Simulation summary

Q: What does PBEsol on HSE06 geometries give for the K interstitial (K_i) in alpha-quartz silicon dioxide (charge 0, spin 1/2, about C1 symmetry, nucleus: K with 7 O at 2.40 to 2.76 Å, part of the defect, 2.93 Å from the atom with the most spin) (remark: this charge is never the stable one)?
A: The C_Q(³⁹K) is -4.94 MHz and the net unpaired spin inside the atomic Voronoi polyhedron is 0.004 electrons.